1. BaFeSTe (space group Pmm2): PBE (remark: doubtful: it includes the strain energy of another functional's geometry) formation energy -0.84 eV per atom
2. ScGe2SbSe5 (space group P3m1): LDA formation energy -0.64 eV per atom
3. ZrHfO4 (space group P21): MACE-MPA-0 (machine-learned potential) formation energy -3.63 eV per atom
4. SnCd3Se2Te2 (space group C2/m): PBEsol formation energy -0.37 eV per atom
5. tetragonal PbO: rev-vdW-DF2 formation energy -1.24 eV per atom; vs experiment: formation enthalpy -219.8 kJ/mol (litharge (red), 298.15 K)
6. NbWO5 (space group Pmc21): PBEsol (remark: doubtful: it includes the strain energy of another functional's geometry) formation energy -2.37 eV per atom
7. NbReSSe3 (space group P3m1): PBE+D3(BJ) formation energy -0.55 eV per atom
8. VMo2NiSi2 (space group Pmma): PBE formation energy -0.36 eV per atom